Simulation summary

ErPdAl [P-62m]; DFT-r2SCAN; intraband plasma frequency Ω_p: 4.5 eV; root-mean-square Fermi velocity: 0.50 ×10⁶ m/s; total density of states at E_F (spin up + spin down): 0.60 per eV per atom; total e–ph coupling constant: 0.48; λ_tr: 0.55; phonon energy at which the cumulative transport electron-phonon coupling reaches half its total: 11 meV
CaS2O3·6H2O [P-1], electrons in the conduction band; HSE06 + spin-orbit coupling; Seebeck coefficient at 900 K and a carrier concentration of 1e+18 cm⁻³: -639 μV/K; Seebeck coefficient at 900 K and a carrier concentration of 1e+19 cm⁻³: -442 μV/K; Seebeck coefficient at 900 K and a carrier concentration of 1e+20 cm⁻³: -250 μV/K; Seebeck coefficient at 900 K and a carrier concentration of 1e+21 cm⁻³: -91 μV/K